We ran a mean-field microkinetic model on r2SCAN+rVV10//rev-vdW-DF2 (worse than guessing on published processes) on thermal ALD of Rh on Rh(111) from RhCp(CO)2, then NH3, then H2 (doses: 10 Pa for 2 s then 100 Pa for 10 s then 100 Pa for 10 s, with 5 s purges) (remark: this model missed its lab check; the model has no sink for the precursor's carbon, so any that stays limits growth; the slab's lower magnetic state isn't used; the window has gaps) and found that its ALD window lower temperature limit, 50–400 °C scan is 150 °C. We ran a mean-field microkinetic model on optB88-vdW//rev-vdW-DF2 (worse than guessing on published processes) on thermal ALD of Ru on Ru(0001) from Ru(chd)(CO)3, then O2, then NH3 (doses: 10 Pa for 2 s then 100 Pa for 10 s then 100 Pa for 10 s, with 5 s purges, chd: 1,3-cyclohexadiene) (remark: this model missed its lab check; the model has no sink for the precursor's carbon, so any that stays limits growth) and found that its ALD window lower temperature limit, 50–400 °C scan is 75 °C.